First-principles data

Formula; Space group; Case; Method; Workfunction [eV]
EuAuIn2; Cmcm; (001) surface, ending in half a plane of In over EuAu; r²SCAN; 3.71
BaSrGa3; Cmcm; (131) slab, top layer Ga, then Ga and Ba; r²SCAN; 2.81